ordered Mg0.25Zn0.75S [P-43m, no. 215]
functional: r²SCAN+D4
wavenumber of the lowest-lying optical phonon at the Brillouin zone centre (negative if imaginary): 91.26 cm-1
orientationally averaged electronic relative permittivity ε_r,∞: 4.970
zero-frequency electronic refractive index (directional average): 2.229
optical anisotropy Δn (n_e − n_o): 0.000

AlBN2 [Pmc21], -1.2% biaxial strain in the (100) plane
functional: PET-OMat-S (machine-learned potential)
mean κ_lat (T = 300 K): 48.33 W m-1 K-1
mean phonon thermal conductivity κ_ph at 300 K, excluding phonon-isotope scattering: 49.03 W m-1 K-1